MoZrS₃Te (P3m1); rev-vdW-DF2; volume: 21.6 Å³/atom
HfVCN (P4/mmm); SevenNet-l3i5 (machine-learned potential); volume: 10.9 Å³/atom
VTaC₂ (P6̄); revPBE; volume: 11.0 Å³/atom
TaTi (Cmmm), under uniaxial strain of -1.2% in the [100] direction; DFT-PBE; volume: 17.6 Å³/atom
zinc-blende SiGe (F4̄3m), biaxial ε∥ = -2.25%, (001) plane; DFT (r2SCAN); volume: 20.7 Å³/atom
PdCoSi₂ (P2₁), under uniaxial strain of -3% in the [010] direction; PET-OMat-S (machine-learned potential); volume: 12.5 Å³/atom
PdPt₃ (Cmmm); EAM (force field); volume: 14.9 Å³/atom
CdPb₃Te₄ (Imma); MACE-MPA-0 (machine-learned potential); volume: 33.9 Å³/atom
Co3Pd (R-3m), -1% biaxial strain in the (0001) plane; PET-OMat-S (machine-learned potential); volume: 12.0 Å³/atom
AlMnY₂O₆ (R3̄); DFT-PBE; volume: 10.9 Å³/atom
Mo₃TaN₄ (P2/m), under uniaxial strain of +0.75% in the [001] direction; DFT-PBE; volume: 10.3 Å³/atom
VTi₃C₂N₂ (R3̄m), under uniaxial strain of -1.6% in the [0001] direction; DFT-PBE; volume: 9.5 Å³/atom
VTi₂Zr₂N₅ (R3̄m), biaxial ε∥ = +1.6%, (0001) plane; SevenNet-0 (machine-learned potential); volume: 10.8 Å³/atom
TaBiCd₂O₆ (R3̄), biaxial ε∥ = -3%, (0001) plane; DFT-PBE; volume: 13.8 Å³/atom
InCu₂AlO₄ (C2/m); DFT-PBEsol; volume: 11.8 Å³/atom
GaZnLa (P6̄m2); DFT-PBEsol; volume: 22.3 Å³/atom